compound  case  theory  remark  standard deviation of the whole ESR pattern from In, Ga and H hyperfine splittings [mT]  standard deviation of the whole ESR pattern from In, Ga and H hyperfine splittings (without the nucleus that adds most) [mT]  participation ratio of the spin (as a share of a cell of about 170 atoms)
amorphous Ga-Zn oxide (Ga:Zn = 2:1)  O vacancy (charge +1; the missing O was bonded to 2 Ga and 1 Zn; nearest metals Ga at 1.5 Å, Zn at 2.3 Å, Ga at 2.4 Å, Ga at 3.0 Å and Ga at 3.1 Å)  LAK on r2SCAN geometries  not checked against measurements; a learned potential made the glass; this form is never the stable one in HSE06  130.0  3.1  0.030